r2SCAN+D3(BJ) predicts that niobium-site hafnium (site 3 of 3) in 4H-niobium diselenide (1 in 12) has a substitutional energy of -0.69 eV.
r2SCAN+D3(BJ)+SOC predicts that barium-site hafnium in tetragonal BaLaTi2O5 (space group P4/mmm, tetragonal) (1 in 4) has a substitutional energy of 4.48 eV.
rMS-RPBEl gives I substituting for Se (5-fold site) in CaY2Se4 (space group P2/m) (1 in 16) (remark: doubtful: it includes the strain energy of another functional's geometry) a substitutional energy of 1.68 eV.
PET-OMat-S (machine-learned potential) gives indium-site tin (site 5 of 6) in triclinic In6PAs2Sb3 (space group P1, triclinic) (1 in 12) a substitutional energy of 0.29 eV.